## Ba2FeF6 [I4/mmm, tetragonal]
TASK results
largest single-site spin moment (m_max): 3.749 μB
experimental value: ordered moment 3.46 μB (for Fe, 4.2 K)

## LaScAg2Cd2As4 [P3m1, trigonal]
PET-OMAD-S (machine-learned potential) results
formation energy: -0.58 eV per atom

## C12H4F4Cl2O2 [P-1], at 2 GPa
HSE06+D3(BJ) results
calculated bandgap energy: 2.05 eV

## wolframite-type MnMoO4 [P2/c], -1.5% biaxial strain in the (001) plane
HSE06 hybrid DFT results
calculated bandgap energy: 1.50 eV

## ScTiFe2 [P4/mmm, tetragonal]
DFT (PBEsol) results
volumetric mass density: 6.309 g/cm^3
mean nearest-neighbour distance: 2.561 Å
length of lattice vector a: 2.984 Å
lattice parameter c: 6.047 Å
mean bond length between the Fe site and its 13 nearest neighbours: 2.730 Å

## ZrIrNiSn [R3m], +2.4% uniaxial strain along [11-20]
TASK results
DOS within ~0.2 eV of EF: 0.708 states/eV per atom
⟨vF⟩: 3.348 10⁵ m/s

## Pb6SSe3Te2 [P3m1, trigonal]
r2SCAN meta-GGA results
formation energy: -0.61 eV per atom

## AgCdInSe3 [Cm, monoclinic], Cm-ordered, unlike-pair fraction 57%
HSE06 hybrid DFT results
calculated bandgap energy: 0.70 eV